Calculated properties

a freestanding Hf$_{0.5}$Zr$_{0.5}$O$_{2}$ membrane with (201) faces and 12 cation layers, derived from the antipolar orthorhombic Pbca polymorph (indexing cell: 10.0 × 5.2 × 5.1 Å, cation order: alternating Hf/Zr planes, adsorbates: none) was studied in r2SCAN+rVV10 (remark: this method missed its lab check), where its percent change in the distance between cation planes 1 and 2 with respect to the bulk (counting inward from each surface and averaging the two) equals -5.3 %, its percent change in the distance between cation planes 2 and 3 with respect to the bulk (counting inward from each surface and averaging the two) equals -0.4 %, its percent change in the distance between cation planes 3 and 4 with respect to the bulk (counting inward from each surface and averaging the two) equals 0.7 %, its percent change in the distance between cation planes 4 and 5 with respect to the bulk (counting inward from each surface and averaging the two) equals -0.6 %, its percent change in the distance between cation planes 5 and 6 with respect to the bulk (counting inward from each surface and averaging the two) equals -0.2 % and its percent change in the distance between cation planes 6 and 7 with respect to the bulk (counting inward from each surface and averaging the two) equals 0.1 %.

An ordered monolayer of the phosphonic acid C12H11O3P (R-PO(OH)2 → RPO3H* + ½ H2, R = biphenyl-4-yl) on Ag(111) (clean surface) (molecular coverage 4.63 nm⁻², 2 per periodic cell) was studied in rev-vdW-DF2 (remark: this kind of calculation missed its lab check; such tilts were far too large), where its mean polar angle of the tail axes w.r.t. the surface normal equals 0.5 deg.